ordered In0.125Ga0.875N (#8), Ga_{i} defect, Δμ from equilibrium with the host's decomposition products by r2SCAN with HSE06 band edges → defect formation energy of the +3 charge state for E_F at the valence band edge 1.50 eV, defect formation energy of the +2 charge state for E_F at the valence band edge 3.60 eV
F6 Ga1 In1 Mg1 (#149), (0001) slab, terminated by half a plane of In, with 3 F beneath, from the bulk band edges by r2SCAN → VBM depth below vacuum 6.2 eV
Na3Tm2InSe6 (C2/m) by r2SCAN+rVV10 → atomic volume 24 Å³/atom
ordered Hg0.25Cd0.75Te (#121), V_{Hg} defect, growth conditions most conducive to defect formation by r2SCAN+rVV10 with HSE06 band edges → formation energy with the Fermi level at midgap 1.19 eV